[r²SCAN+rVV10] a free-standing (100) film of 6 cation layers cut from polar orthorhombic (Pca21) HfO2, polar axis c, 1×2 cell, bare, doped with 2 Gd for Hf and 1 O vacancy per 51 Å² cell, dopants in the second cation layer (remark: not checked against measurements): ECN_av(Gd) = 5.9, average Gd–ligand distance in the first coordination shell = 2.260 Å, average Bader charge on the gadolinium atoms = 2.08 e, minimum Gd–Gd separation = 3.64 Å, shortest Gd–vacancy distance d(Gd–V_O) = 1.98 Å, avg. bond-vector change (far from dopants) = 0.02 Å
[r²SCAN+rVV10] free-standing (101) slab of tetragonal (P42/nmc) Hf0.5Zr0.5O2 with 6 cation layers, indexed on a 3.6 × 3.6 × 5.2 Å cell, Hf and Zr in alternate planes, bare, doped with 2 Gd for Hf and 1 O vacancy per 45 Å² cell, dopants in the middle layers (remark: not checked against measurements; the doped film is only metastable): ECN_av(Gd) = 7.3, average Gd–ligand distance in the first coordination shell = 2.333 Å, average Bader charge on the gadolinium atoms = 2.12 e, minimum Gd–Gd separation = 3.54 Å, shortest Gd–vacancy distance d(Gd–V_O) = 4.08 Å, avg. bond-vector change (far from dopants) = 0.14 Å